[optB88-vdW] Ti2GeO2, sheet, on the lattice of V2GeO2: conduction band minimum below the vacuum level = 5.23 eV
[LAK] trigonal Zn3SiSe (P3m1): density of states within about 0.2 eV of the Fermi energy = 0.150 states/eV per atom